Computed values

Q: What does PBE+D3(BJ) give for AuAgO8Cl2 (R3m) (on the lattice of AuAgO8Br2) (remark: doubtful)?
A: The mh* (harmonic average over directions) is 2.507 m₀.

Task: estimate the r2SCAN+D3(BJ) result for AlB3N4 (P-6m2).
Answer: mh* (harmonic average over directions) 1.251 m₀